DFT results

Compound & Symmetry & Case & Method & Result \\
\hline
Cs3Sc8S12 (0 0 1) surface & P2/m & - & r²SCAN+rVV10 & electron work function 2.23 eV \\
RbPb4(AsO4)3 & P6_3 & - & HSE & computed smallest direct gap 4.79 eV; computed electronic band gap Eg with SOC included 4.52 eV \\
Al4SiCN4 & R3m & - & r²SCAN & volume 10.4 Å3/atom \\
BiMg15ScSi7O32 & Cm & - & r²SCAN0 & formation energy per atom -2.99 eV atom⁻¹ \\
Hf5W3O19 & P-1 & (100) surface & r²SCAN & H2O adsorption energy at a metal or metalloid cation site -1.27 eV; NH3 adsorption energy at a metal or metalloid cation site -1.66 eV; relative energy of adsorption ΔEad(H2O) − ΔEad(NH3) at a surface metal or metalloid ion 0.39 eV \\
LaTiGe3 (11-20) surface & P6_3/mmc & - & r²SCAN & surface energy γ 1.23 J m⁻² \\
kesterite-type copper zinc silicon selenide & - & - & GGA-PBEsol & formation energy per atom -0.39 eV atom⁻¹ \\
Ag2HgGeS4 & Pc & - & r²SCAN & computed E_gap 0.87 eV \\